Calculated properties

| Formula | Space group | Case | Method | Remark | E_surf [J/m²] |
|---|---|---|---|---|---|
| intermetallic CoNiBe2(110) surface | P4/mmm | NSP calculation | r2SCAN | - | 2.96 |
| K4ZnSeS2(001) surface | P2_1 | - | r2SCAN | - | 0.29 |
| zinc orthotellurate(14-50) surface | R-3 | - | r2SCAN | - | 1.03 |
| Hf3CuBe2Ge3 (hafnium copper beryllium germanide) | P-62m | (11-21) facet | r2SCAN | - | 1.71 |
| Bi3Ti3O11 | P2/c | (010) surface | r2SCAN | perhaps lowered by a distortion | 0.83 |
| Bi9Sb4As3(11-23) surface | R-3m | - | r2SCAN+rVV10 | perhaps lowered by a distortion | 0.36 |
| AuBS2(103) surface | I-42d | - | r2SCAN | perhaps lowered by a distortion | 0.13 |
| Th2Ge2NbN7(100) surface | P-42_1m | - | r2SCAN | - | 1.44 |
| orthorhombic lutetium tungstate(100) surface | - | - | r2SCAN | - | 0.42 |
| copper(I) azide(110) surface | I4_1/amd | - | r2SCAN+rVV10 | - | 0.21 |
| ordered CdIn3SnAs0.5P4.5(11-1) surface | C2 | - | r2SCAN+rVV10 | may be polar | 0.91 |
| Cs2AlTi2BO8(102) surface | I-42d | - | r2SCAN | - | 0.78 |